According to r2SCAN+rVV10, Pca21-phase HfO2 doped with 6.25% Y and 3.12% Ce (cation-site basis) and containing 1.56% compensating O vacancies (O-site basis) (zero external stress, random alloy modelled by one Hf29Y2CeO63 SQS) has a mean Born effective charge of Y of 3.99 e, a mean Born effective charge of Hf of 5.19 e, a mean Born effective charge of Ce of 5.22 e and a mean Born effective charge of O of -2.60 e. At the r2SCAN+rVV10 level, yttrium-doped Hf0.75Zr0.25O2 in the polar Pca2_1 phase, Y on 12.5% of cation sites with compensating V_O on 3.12% of O sites (zero external stress, random alloy modelled by one Hf21Zr7Y4O62 SQS) shows a mean Born effective charge of Y of 3.95 e, a mean Born effective charge of Hf of 5.14 e, a mean Born effective charge of Zr of 5.27 e and a mean Born effective charge of O of -2.59 e.